DFT results

Q: What does PET-OMat-S (machine-learned potential) give for cadmium germanium phosphide chalcopyrite (-1.5% [001] uniaxial strain)?
A: The min. optical phonon freq. at Γ (imag. as negative) is 62.45 cm⁻¹.

Q: What does DFT-r2SCAN give for S2 Te1 Zn3 in I-4m2 (+2.4% (001) biaxial strain)?
A: The cell volume per atom is 22.7 Å^3/atom.